Computed values

* Amm2 BaTiO3(100) on P63/mmc MnTe(10-12): r2SCAN+rVV10 with HSE06 band edges VBM of BaTiO3 relative to MnTe -3.50 eV, CBM of BaTiO3 relative to MnTe -1.05 eV
* Ti2WCo in No. 123: DFT (r2SCAN) shear modulus μ 73 GPa, Young's modulus E 193 GPa
* Ca2HfZrO6 in P42/n: G₀W₀@r2SCAN (with r2SCAN's spin-orbit coupling added) calculated lowest direct energy gap at the G0W0 level including spin–orbit interaction 6.38 eV, calculated G0W0+SOC direct–fundamental gap difference 0.02 eV
* Pnma PtSi(100) on 4H SiC(0001)A: r2SCAN+rVV10 minimum atom–atom distance between film and substrate 1.86 angstrom, dipole-induced potential shift at the interface 1.26 eV
* TiSi2(111) (Fddd) on top of orthorhombic CaSnO3(001): r2SCAN+rVV10 minimum atom–atom distance between film and substrate 1.63 angstrom, dipole-induced potential shift at the interface 0.603 eV
* Cr(110) on Ta2C(01−11) (anti-CdI2 structure): r2SCAN+rVV10 work of interfacial separation per unit area 3.93 J m⁻², work of adhesion (capped at twice the metal surface energy) 3.93 J m⁻², equilibrium contact angle 75.3 °, interfacial separation 2.15 angstrom
* trigonal La2O2S(0001) on top of hexagonal LaBr3(10-10): r2SCAN+rVV10 interface separation energy 0.185 J m⁻², minimum atom–atom distance between film and substrate 3.02 angstrom, dipole-induced potential shift at the interface 0.186 eV
* 1L HfSe2 contacted by 1T-TaSe2: r2SCAN+rVV10 with HSE06 band edges (remark: this method failed a lab check: a barrier's change between two contacts, against spectra) Schottky barrier to the conduction band 0.321 eV, Schottky barrier to the valence band 0.815 eV
* tetragonal PbClF(001)/tetragonal BaHfN2(001) stack: r2SCAN+rVV10 with HSE06 band edges VBM of PbClF relative to BaHfN2 -4.09 eV, CBM of PbClF relative to BaHfN2 -1.94 eV
* cubic AlAs(110)/cubic Ba2MgWO6(110) stack: r2SCAN+rVV10 with HSE06 band edges VBM of AlAs relative to Ba2MgWO6 2.89 eV, CBM of AlAs relative to Ba2MgWO6 0.578 eV
* Zr6CoGe2 in No. 189: DFT (r2SCAN) E_f -0.6 eV atom⁻¹
* TaRu2Be in No. 225: DFT (r2SCAN) compression modulus 251 GPa
* hexagonal PdTe(0001) on top of orthorhombic ZnCl2(100): r2SCAN+rVV10 minimum atom–atom distance between film and substrate 2.71 angstrom
* In0.375Ga0.625As0.875Sb0.125–Al0.75Ga0.25As0.1875Sb0.8125 heterointerface (substrate: InP(001)): HSE06 with spin–orbit coupling CBM of Al0.75Ga0.25As0.1875Sb0.8125 relative to In0.375Ga0.625As0.875Sb0.125 0.874 eV, VBM of In0.375Ga0.625As0.875Sb0.125 relative to Al0.75Ga0.25As0.1875Sb0.8125 -0.192 eV, calculated band gap of In0.375Ga0.625As0.875Sb0.125 0.502 eV, calculated band gap of Al0.75Ga0.25As0.1875Sb0.8125 1.18 eV
* hexagonal MoS2(0001)/rhombohedral B6As(01-12) stack: r2SCAN+rVV10 with HSE06 band edges VBM of MoS2 relative to B6As 1.64 eV, CBM of MoS2 relative to B6As -0.305 eV
* rhombohedral CaCO3(10-14)/orthorhombic SrCO3(100) stack: r2SCAN+rVV10 with HSE06 band edges VBM of CaCO3 relative to SrCO3 0.155 eV, CBM of CaCO3 relative to SrCO3 0.885 eV
* MgIn2F4 in No. 135: derived from HSE06 and from an estimate of the branch point (r2SCAN+rVV10) shifted branch point energy EBP measured from the valence band edge 0.54 eV
* RhGe on a CdS(000-1) substrate: r2SCAN with HSE06 band edges (remark: this method failed a lab check: a barrier's change between two contacts on one III–V crystal; this method failed a lab check: a barrier's change between two nitrides or other such compounds on Si or Ge) Schottky barrier to the conduction band 0.561 eV, Schottky barrier to the valence band 1.60 eV
* Fm-3m TiN(100) on Fm-3m Ca(100): r2SCAN+rVV10 interface separation energy 0.901 J m⁻², minimum atom–atom distance between film and substrate 2.51 angstrom, contact potential difference -0.0454 eV
* GeSn (Sn content 6.25%)–SiGe (Ge content 46.875%) heterointerface (substrate: Si0.53125Ge0.46875(001)): HSE06 with spin–orbit coupling CBM of Si0.53125Ge0.46875 relative to Ge0.9375Sn0.0625 -0.187 eV, VBM of Ge0.9375Sn0.0625 relative to Si0.53125Ge0.46875 0.688 eV, calculated band gap of Ge0.9375Sn0.0625 0.474 eV, calculated band gap of Si0.53125Ge0.46875 0.975 eV
* Al on an InAs(100) substrate: r2SCAN with HSE06 band edges (remark: this method failed a lab check: a barrier's change between two contacts on one III–V crystal; this method failed a lab check: a barrier's change between two nitrides or other such compounds on Si or Ge) Schottky barrier to the conduction band -0.474 eV, Schottky barrier to the valence band 0.723 eV [measured: Al on InAs: Schottky barrier for holes 0.38 eV ((110) face, 80 K, p-type, atomically clean or etched surface)]
* Pt(111) on top of Y2SiO5(−111) (X2 oxyorthosilicate structure): r2SCAN+rVV10 (remark: this method failed a lab check: a work of adhesion's change between two substrates) work of interfacial separation per unit area 1.21 J m⁻², work of adhesion (capped at twice the metal surface energy) 1.21 J m⁻², equilibrium contact angle 115 °
* Fd-3m Si(110) on I-42d CuGaS2(110): r2SCAN+rVV10 with HSE06 band edges VBM of Si relative to CuGaS2 0.891 eV, CBM of Si relative to CuGaS2 -0.177 eV
* cubic Au(111) on top of rhombohedral LiTaO3(11-20): r2SCAN+rVV10 minimum atom–atom distance between film and substrate 2.29 angstrom, dipole-induced potential shift at the interface 0.471 eV